Computed values

formula & symmetry & method & result \\
\hline
GeSc4Te7 & P-3m1 & rev-vdW-DF2 & average volume per atom 29 Å^3/atom \\
AuIn & Cmmm & PBE+D3(BJ) & electronic DOS in a window of about ±0.2 eV centered on the Fermi energy 0.408 states/eV per atom; Fermi-surface average of v$_F$ 9.109 10⁵ m/s \\
ordered GaP$_{0.5}$As$_{0.5}$ & P3m1 & PET-OMat-S+D3(BJ) (machine-learned potential) & average volume per atom 22 Å^3/atom \\
PbGeO$_4$ & Cmmm & PBE & formation enthalpy -1.1 eV/atom \\